reduced-density amorphous InGaZnO$_{4}$ (ρ = 5.53 g cm⁻³), O atom (bonded to 1 In, 1 Ga and 2 Zn; 3.17 Å from the defect) at an O vacancy (charge +2; the missing O was bonded to 2 In, 1 Ga and 1 Zn; nearest metals Zn at 2.2 Å, In at 2.5 Å, In at 2.6 Å, Ga at 3.0 Å and Ga at 3.3 Å)
functional: LAK on r2SCAN geometries
remark: such values missed their lab check; a learned potential made the glass; includes a lasting rearrangement of the glass; the sign means little, as η is near 1
C_Q(¹⁷O): -0.98 MHz

amorphous oxide of Ga and Zn in the atomic ratio 5:1, O atom (bonded to 3 Ga at 1.82 to 1.97 Å) (the higher in coupling of 2 such), pristine structure from quench run 1
functional: r2SCAN with semicore states
remark: such values missed their lab check; a learned potential made the glass
C_Q(¹⁷O): 6.42 MHz